Computed values

formula, space group, system, theory, strain energy per atom [meV/atom], average in-plane stress (σxx + σyy)/2 (tensile > 0) [GPa]
Ta₇Mo, "Cmmm, #65", (010)-plane biaxial strain: -2.4%, PET-OMat-S (machine-learned potential), 13.32, -5.297